DFT results

Within DFT (r2SCAN), La4Ru4AlGa (C2) (+2.4% biaxial strain in the (100) plane) is found to have a lattice parameter a of 9.994 Å, a unit cell dimension b of 6.073 Å, a length of lattice vector c of 8.071 Å, a theoretical density of 7.739 g/cm3, an average nearest-neighbor distance ⟨dNN⟩ of 2.573 Å and a minimum first-shell coordination distance d_min of Ru of 2.547 Å.
V2GaC (#194) was studied in HSE12, where its volume equals 11.5 A^3/atom.
Within optB88-vdW, RbKSrCr2O8 (#160) is found to have a calculated Eg (direct) of 3.073 eV.
Within DFT (r2SCAN), Lu2SSe2 (#12) (ordered variant in C2/m) is found to have a hole eff. mass (directional harmonic avg.) of 0.397 mₑ and a ΔE vs. Immm order of -17.43 meV atom⁻¹.
WCrCo (#74) was studied in DFT (r2SCAN), where its density of states N(E) averaged over approximately EF ± 0.2 eV equals 0.946 states/eV per atom.
Within MACE-MPA-0 (machine-learned potential), FePd5Sb (#123) is found to have a bulk modulus B0 of 136 GPa.
Within DFT-PBEsol, Co2Fe3Sn3 (Pmmm) is found to have a volume of 13.9 A^3/atom.
MnPtS2 (#166) (in the ferromagnetic phase) was studied in DFT-PBEsol, where its volume equals 14.9 A^3/atom.
ScIr2Co (#123) was studied in DFT (r2SCAN), where its density of states N(E) averaged over approximately EF ± 0.2 eV equals 0.915 states/eV per atom, its ⟨vF⟩ equals 4.034 10⁵ m/s, its spin polarisation near the Fermi level equals -12.28 % and its largest atomic spin magnetic moment equals 2.018 μ_B.
TaHfW2 (#225) (at the lattice parameters of TaNbW2) was studied in PET-MAD-S 1.6 (machine-learned potential), where its bulk modulus B0 equals 201 GPa.
Within DFT-PBEsol, ScPt2Ga (#63) is found to have a bulk modulus B0 of 164 GPa.
K2Ti4O9 (#12) was studied in hybrid DFT (HSE06), where its electron band mass equals 2.39 mₑ.
Zr4V2Ge5 (Ibam) was studied in r²SCAN+rVV10, where its density of states N(E) averaged over approximately EF ± 0.4 eV equals 0.526 states/eV per atom.
MgZnS2 (P-4m2) was studied in DFT (LDA), where its volume equals 20.1 A^3/atom.
ScGa3Al2N6 (#21) was studied in DFT (r2SCAN), where its G_Hill equals 91.67 GPa, its VRH-averaged elastic modulus E equals 236.9 GPa, its ν_VRH equals 0.292, its polycrystalline P-wave velocity equals 8.157 km/s and its isotropic aggregate VS equals 4.421 km/s.
Within rVV10, C7H8O2Te (#2) (at p = 4 GPa) is found to have a calculated Eg (direct) of 1.450 eV.